Simulation summary

FeNd3O6(110) surface [Cmc21]; the study of adsorption in HSE06 (starting from r2SCAN's structures); adsorption energy E_ads of OH calculated with the HSE06 hybrid functional: 0.50 eV
ilmenite-type zinc metasilicate(0001) surface; the study of adsorption in HSE06 (starting from r2SCAN's structures); adsorption energy E_ads of OH calculated with the HSE06 hybrid functional: 2.35 eV
In2W3O12 [Pbcn], (100) surface; the study of adsorption in HSE06 (starting from r2SCAN's structures); adsorption energy E_ads of OH calculated with the HSE06 hybrid functional: 2.40 eV
NiLiSbO4(101) surface [Imma]; the study of adsorption in HSE06 (starting from r2SCAN's structures); adsorption energy E_ads of OH calculated with the HSE06 hybrid functional: 0.21 eV